DFT results

| formula | symmetry | system | method | remark | result |
|---|---|---|---|---|---|
| baddeleyite (ZrO2) | - | Y_{Zr} center, in its lowest form at each charge | r²SCAN | not checked against measurements | lowest principal value of the elastic dipole tensor for q = -1, EF = E_VBM (positive = expansive) 5.3 eV; middle eigenvalue of the elastic dipole tensor, charge state -1, EF at the valence band maximum (positive for lattice expansion) 8.0 eV; largest eigenvalue of the defect force-dipole tensor at charge -1, with the Fermi level at the valence band edge (positive when the defect expands the lattice) 11.8 eV |
| a Si dangling bond (backed by two Ge and one O) near the interface of HfO2/SiO2 on Si0.75Ge0.25(001) strained to Si | - | 0.4 Å into the Si0.75Ge0.25 from interface 4, the lower (001) face of Si0.75Ge0.25 against SiO2, total charge 0, reaction: among the atoms of Si• + H2S, a step that breaks Hf-S and forms Si-S and Hf-H | HSE | one path at one site in one model; not checked against measurements | reaction energy 0.46 eV |
| interstitial O in non-crystalline In-Ga oxide of metal ratio In:Ga = 1:5 | - | at a site where it rests at charge 0 as a peroxide ion, with O bonded to Ga at 1.88 Å, Ga at 1.96 Å, and O bonded to Ga at 1.87 Å | HSE | a learned potential made the glass; not checked against measurements, and a related check on crystals missed; a single hole may be bound too weakly; one site in one model | Ec − ε(-/0) 0.81 eV; Ec − ε(2-/-) 1.59 eV; ε(-/0) − Ev 1.98 eV; ε(2-/-) − Ev 1.20 eV |
| hydroxylated bixbyite In2O3(111) (3.4 bridging OH per nm²) with adsorbed HBr | - | coverage 0.56 per nm², intact | r²SCAN+rVV10 | at best metastable, as a reacted form is lower in r2SCAN+rVV10 | minimum nonbonded Br(ads)···O(surf) distance 2.86 angstrom; largest-magnitude change in Br-H bond length on adsorption (signed) 0.014 angstrom |
| Cl-covered Si(110) | - | reaction H2(g) + Cl* → H* + HCl(g) (exchange with a surface group; the two bonds swap partners) at a surface Si atom, 1.25 nm² cell | transition-state theory on RPBE//r²SCAN+rVV10 | not checked against measurements; a higher saddle may lie on the way; includes the strain of a crowded layer | log10 of the reaction rate per free site in s⁻¹ from the gas at 1 Torr and 400 °C -11.3; log10 of the reaction rate per free site in s⁻¹ from the gas at 1 Torr and 600 °C -7.8; log10 of the reaction rate per free site in s⁻¹ from the gas at 1 Torr and 800 °C -5.6; log10 of the reaction rate per free site in s⁻¹ from the gas at 1 Torr and 1000 °C -4.0 |
| α-quartz SiO2 | P3221 | Mg on Si's site, in its lowest form at each charge | HSE | not checked against measurements | relaxation volume in charge state -1 with the Fermi level at the valence band maximum 16.2 Å^3; defect relaxation volume in charge state -1 at EF = E_CBM -0.6 Å^3 |
| P21/c monoclinic ZrO2 with 12.5% Y and 6.25% Ce cation-site substitution and 3.12% compensating O-site vacancies | - | stress-free, one quasi-random Zr26Y4Ce2O62 cell | GGA-PBEsol | - | mean static relative permittivity at constant strain 20.9; smallest eigenvalue of the static εr tensor at zero strain change 18.7; ε2^S (static, ε1^S ≤ ε2^S ≤ ε3^S, principal values) 20.9; largest principal static relative permittivity ε^S 23.0 |
| amorphous In-Ga-Zn oxide (In:Ga:Zn = 5:1:3) | - | O atom (neighbours In at 2.03 Å (which has 6 O), In at 2.08 Å (6 O), Zn at 2.11 Å (5 O), In at 2.27 Å (6 O)), defect-free, quenched sample 2 | r²SCAN | not checked against measurements; a learned potential made the glass | initial-state O 1s core-level binding energy shift relative to the O average in the defect-free film 0.11 eV |
| the gas-phase dissociative electron attachment e⁻ + TiMeF3 → TiMeF2⁻ + F | - | - | CCSD(T)//ωB97X-D3(BJ) | not checked against measurements; a ground state's spin is unsure | thermochemical onset at 0 K 5.31 eV |
| parallel bilayer of trigonal prismatic MoS2 with metal over metal and anion over anion | - | under a vertical pressure of 2 GPa, sites lettered from the bottom, anions in capitals | rev-vdW-DF2 | not checked against measurements; sensitive to the choice of valence shells | energy (enthalpy) difference with respect to the AbA BcB configuration 135.85 meV per unit cell; interlayer spacing d (between the facing atomic planes) 3.411 angstrom |
| the reaction SiCl2N(C(CH3)(NCH(CH3)2))(CH(CH3)2)* → SiClN(C(CH3)(NCH(CH3)2))(CH(CH3)2)* + Cl* on Ni-terminated δ-Ni2Si(100) (axes b < a < c) | - | - | r²SCAN+rVV10//rev-vdW-DF2 | not checked against measurements | reaction energy with each species adsorbed separately -0.60 eV |
| B-Ta2O5 | C2/c | Cd_{Ta} center, with the pure elements as reservoirs | rev-vdW-DF2 with HSE06 band edges | not checked against measurements | energy of defect formation with the Fermi level at the gap centre 8.57 eV; most stable charge state with the Fermi level at midgap -3 e |
| SiH4* + F* → SiH3* + HF* over Mo(110) at an F precoverage of 10.7 per nm² | - | 1.12 nm² cell | harmonic transition-state theory on rev-vdW-DF2 | this method missed its lab check on clean surfaces' barriers; an adsorbed state may be short-lived; the layer rearranges into a higher form than its reference, and a lower one may exist; the layer has a lower arrangement that the search missed; the barrier may be too high, as the path starts above the reactants' lowest state; only an estimate, as no saddle converged | lg(k_rev/s⁻¹) at 300 °C, site-normalised, unit coverages -1.2 |
| Mo(NH3)Cl2 bound to the (001) face of β-Mo2N terminated by both molybdenum and nitrogen | - | - | rev-vdW-DF2 | - | shortest Mo(adsorbate)–Mo(surface) bond length 2.27 angstrom; closest Cl(ads)–Mo(surf) contact 2.49 angstrom; max. Mo-Cl bond length (adsorbate) 2.44 angstrom; Mo–N bond length in the adsorbate 2.27 angstrom; max. N-H bond length (adsorbate) 1.03 angstrom |
| the gas-phase reaction Ge(SiMe3)Cl3 → GeCl3 + SiMe3 | - | - | a collision-limit estimate on CCSD(T)//PBE0-D3(BJ) | not checked against measurements | log10 of the upper limit to the high-pressure-limit rate constant (s⁻¹) at 200 °C -17.7; log10 of the upper limit to the high-pressure-limit rate constant (s⁻¹) at 300 °C -11.2; log10 of the upper limit to the high-pressure-limit rate constant (s⁻¹) at 400 °C -6.6 |
| 4H-SiC | P63mc | N on C's site next to a vacancy of Si, 4H polytype, charge 0, spin 3/2, on the hexagonal site of C and the quasi-cubic site of Si, about Cs symmetry, nucleus: C with 4 Si at 1.88 to 1.91 Å, 2.92 Å from the atom with the most spin, mean of 2 alike | DD-PBE0 on HSE06 geometries | a state with opposed spins is lower; not HSE06's ground state | isotropic ¹³C hyperfine coupling constant 6.73 MHz; ¹³C anisotropic hyperfine parameter b (A∥ = a + 2b) 1.65 MHz; Voronoi spin population of the atom 0.045 electrons |
| O2 on the silicon-terminated (021) surface of C49-phase TiSi2 (lattice parameters a < c < b) | - | - | rev-vdW-DF2 | some starts fell apart, so it may be short-lived | closest O(ads)–Si(surf) contact 1.70 angstrom; closest O(ads)–Ti(surf) contact 1.89 angstrom; oxygen–oxygen bond length in the adsorbate 1.47 angstrom |
| surface dissociation step Al(C2H5)Cl* + * → Al(C2H5)* + Cl* on Al/Sc-terminated Al3Sc(111) | - | - | r²SCAN+rVV10//rev-vdW-DF2 | the same calculation in rev-vdW-DF2 missed its lab check | forward activation barrier from the adsorbed reactant 0.21 eV |
| TaN(10-11) surface reaction Ta(NH)I4* → Ta(NH)I3* + I* (ε phase, N-terminated slab) | - | - | harmonic transition-state theory on rev-vdW-DF2 | this method missed its lab check on barriers; a reactant or product has no intact minimum | 200 °C forward rate constant, log10(k/s⁻¹) 11.9; 300 °C forward rate constant, log10(k/s⁻¹) 12.0; 400 °C forward rate constant, log10(k/s⁻¹) 12.0 |
| NH3-aided aqueous reaction of water with the GaP model cluster Ga(OH)2(H2O)-PH2 that breaks the Ga–P bond | - | 3 further explicit waters, etchant at 1 mol/L, hydrolysis | B3LYP-D4/C-PCM | this method missed its lab check; the metal has fewer neighbors than in many solids, so may react far more easily than its film; the metal may hold too few waters; ωB97M-V's barriers on metals are below measured ones | rise in G at 25 °C evaluated between the same two points as the ωB97M-V barrier 71.0 kJ mol⁻¹ |
| bare GaAs(110) surface | - | reaction Be (adatom) + Ga (top layer) → Be (top layer) + Ga (adatom) (an adatom's exchange into the top layer), 1.35 nm² cell | RPBE//r²SCAN+rVV10 | not checked against measurements | energy of reaction -0.92 eV |
| interstitial O in a non-crystalline In-Ga-Zn mixed oxide (In:Ga:Zn = 10:1:1 by moles of metal) | - | at a site where it rests at charge 0 as a peroxide ion, with O bonded to Ga at 1.86 Å, In at 2.40 Å, and O bonded to Zn at 2.19 Å, In at 2.20 Å, In at 2.22 Å | DD-PBE0 | a learned potential made the glass; not checked against measurements, and a related check on crystals missed; a single hole may be bound too weakly; one site in one model | Ec − ε(-/0) 1.39 eV; Ec − ε(2-/-) 1.05 eV; ε(-/0) − Ev 1.52 eV; ε(2-/-) − Ev 1.87 eV |
| single In atom on freestanding 1T-ZrS2 monolayer with one S vacancy in the top S layer | - | - | HSE06+rVV10 on r²SCAN+rVV10 geometries | the same calculation in r2SCAN+rVV10 missed its lab check; the saddle is unconfirmed | energy at the penetration transition state, referenced to the free atom 0.93 eV; ETS for penetration vs. adatom on the pristine sheet 3.35 eV |
| *Ti(N(CH3)2)2Cl2 + *Al(CH3)2 → *Ti(N(CH3)2)2Cl + *Al(CH3)2Cl on Al3Ti(110) (Al-terminated) | - | - | optB88-vdW//rev-vdW-DF2 | this method puts whole depositions too far uphill; an adsorbate has partly split | reaction energy with each species adsorbed separately 0.21 eV |
| wurtzite AlN | - | V_{N} center, in its lowest form at each charge | DD-r²SCAN | the spin is unsure; not checked against measurements | ε(-/0) − Ev 5.49 eV; shift per unit pressure of the (0/-1) defect level measured from the valence band edge, ET − EV 10 meV/GPa; d[EC − ε(0/-1)]/dP 34 meV/GPa |
| single Rh atom on unsupported 1H-phase MoTe2 monolayer with one Mo atom removed | - | - | RPBE on r²SCAN+rVV10 geometries | the same calculation in r2SCAN+rVV10 missed its lab check | maximum binding energy over all sites, relative to the free atom (positive = bound) 7.45 eV; energy at the penetration transition state, referenced to the free atom -3.58 eV; energy at the most stable site relative to an adatom on the pristine sheet -4.94 eV; ETS for penetration vs. adatom on the pristine sheet -1.07 eV |
| amorphous In-Zn-O with In:Zn = 1:1 | - | Zn atom (neighbours O at 1.94, 1.94, 2.03, 2.25 and 2.27 Å; nearest metal Zn at 2.94 Å; 2.42 Å from the defect) at interstitial H (charge +1; as a hydroxyl; nearest metals Zn at 2.4 Å, In at 2.5 Å, Zn at 2.6 Å, In at 2.6 Å and In at 2.7 Å) | r²SCAN | not checked against measurements; a learned potential made the glass; without the cell's charged background, about 0.2 eV higher per unit of positive charge; with the core hole its sign may differ | initial-state Zn 1s core-level binding energy shift relative to the Zn average in the defect-free film -0.14 eV; Zn 1s binding energy shift in the initial-state approximation, relative to the same atom without the defect 0.11 eV |
| aqueous-phase ligand substitution step [Cu(H2O)6]²⁺ + C2H3N3 ⇄ [Cu(C2H3N3)(H2O)5]²⁺ + H2O | - | ligand, in any protonation state: 1,2,3-triazole | PBE0-D3(BJ)/SMD//B3LYP-D4 with 12 explicit outer waters | the same calculation in ωB97M-V/SMD missed its lab check; the method's mean absolute error on like measurements is 2.2 log units | log10 of the stability constant at 25 °C 2.8 |
| the gas-phase dissociative electron attachment e⁻ + SiH2Br → SiHBr + H⁻ | - | - | PBE0-D3(BJ)//ωB97X-D3(BJ) | not checked against measurements | thermochemical onset at 0 K 1.99 eV |
| gaseous WF5 | - | - | PBE0-D3(BJ) | - | shortest W–F bond distance between the central atom and a ligand 1.805 angstrom; d_max(W-F), center to ligand 1.882 angstrom; intrinsic atomic orbital (IAO) charge of the central W atom 2.25 e; central-atom W charge from Bader charge analysis 3.08 e |
| C-doped t-Hf0.5Zr0.5O2 (P42/nmc, 3.12% C on cation sites) | - | stress-free, one quasi-random Zr16Hf15CO64 cell | HSE06 on r²SCAN+rVV10 geometries | the same calculation in r2SCAN+rVV10 missed its lab check; the tetragonal cell is distorted, and is tetragonal only on average | ΔE relative to the polar Pca2_1 phase 37.1 meV per formula unit |
| gaseous Al(nBu)Cl2 | - | name: butyldichloroaluminium | ωB97M-V//ωB97X-D3(BJ) | - | vertical ionisation energy (VIE) 10.20 eV; adiabatic IP 9.17 eV |